Compound & Symmetry & Case & Functional & Remark & Result \\
\hline
wurtzite zinc telluride & - & O substitutional on Te & r²SCAN+rVV10 with HSE06 band edges & - & transition level above valence band (0/-1) 1.75 eV; transition level below conduction band (0/-1) 0.59 eV; transition level above valence band (-1/-2) 2.00 eV; transition level below conduction band (-1/-2) 0.34 eV \\
Zn$_{4}$TeSe$_{3}$ & #160 & vacant Te site & HSE06 & - & transition level above valence band (+2/0) 0.22 eV; transition level below conduction band (+2/0) 1.30 eV \\
α-quartz silica & #154 & pair made of an Al substitutional on Si and a Zr substitutional on Si & HSE06 & - & transition level above valence band (0/-1) 1.62 eV; transition level below conduction band (0/-1) 6.16 eV \\
calcium chromate & #141 & F substitutional on O & r²SCAN with HSE06 band edges & - & transition level above valence band (+1/0) 2.32 eV; transition level below conduction band (+1/0) 1.38 eV \\
indium titanate & #62 & vacant In site, site 4c at 0.1 0.25 0.08 & r²SCAN with HSE06 band edges & further charges may be stable & transition level above valence band (+3/+2) 0.69 eV; transition level below conduction band (+3/+2) 3.00 eV; transition level above valence band (+2/+1) 1.37 eV; transition level below conduction band (+2/+1) 2.33 eV; transition level above valence band (+1/-1) 1.44 eV; transition level below conduction band (+1/-1) 2.25 eV \\
reidite (ZrSiO4) & I41/a & Si vacancy & HSE06 & further charges may be stable & transition level above valence band (0/-1) 1.93 eV; transition level below conduction band (0/-1) 4.04 eV; transition level above valence band (-1/-4) 2.39 eV; transition level below conduction band (-1/-4) 3.59 eV \\
α-alumina & - & pair made of a vacant O site and the H interstitial & HSE06 & the atom fills the vacancy & transition level above valence band (+3/+1) 2.01 eV; transition level below conduction band (+3/+1) 6.10 eV; transition level above valence band (+1/-1) 6.97 eV; transition level below conduction band (+1/-1) 1.14 eV \\
Sr2NbN3 & C2/c & Nb on Sr's site, site 8f at 0.23 0.12 0.42 & HSE06 & - & transition level above valence band (+3/+2) 2.12 eV; transition level below conduction band (+3/+2) 1.24 eV; transition level above valence band (+2/+1) 2.40 eV; transition level below conduction band (+2/+1) 0.96 eV; transition level above valence band (+1/0) 2.69 eV; transition level below conduction band (+1/0) 0.67 eV \\
Ca$_{2}$Sb$_{2}$S$_{5}$ & #14 & Sb on the S site, site 4e at 0.12 0.19 0.06 & r²SCAN+rVV10 with HSE06 band edges & - & transition level above valence band (+2/+1) 0.08 eV; transition level below conduction band (+2/+1) 2.06 eV; transition level above valence band (0/-1) 0.93 eV; transition level below conduction band (0/-1) 1.21 eV \\
Nd(IO3)3 & P21/c & S on O's site, site 4e at 0.33 0.59 0.88 & HSE06 & 4f levels left out & transition level above valence band (+4/+3) 1.42 eV; transition level below conduction band (+4/+3) 3.48 eV; transition level above valence band (+3/0) 1.58 eV; transition level below conduction band (+3/0) 3.33 eV \\
CdZnTe2 & P-4m2 & Cd vacancy & r²SCAN+rVV10 with HSE06 band edges & - & transition level above valence band (-1/-2) 0.58 eV; transition level below conduction band (-1/-2) 1.24 eV \\
Ca4Al2Si2O11 & C2 & Ca vacancy, site 2a at 0 0 0 & r²SCAN with HSE06 band edges & further charges may be stable & transition level above valence band (-1/-2) 1.80 eV; transition level below conduction band (-1/-2) 4.77 eV \\